SnZrO$_4$ (No. 65) | LDA | V/N 12 A^3/atom
Cd2MnS2Se (P3m1) | PBE (remark: not the ground state) | V/N 26 A^3/atom